DFT results

With PBEsol, we obtain for Sb replacing Ta in L12 TaRh3 (1 in every 8 substituted) a density of states within about 0.4 eV of the Fermi level of 0.624 states/eV per atom.
With revTPSS, we obtain for CdAuSn (F-43m) a density of states within about 0.4 eV of the Fermi level of 0.331 states/eV per atom.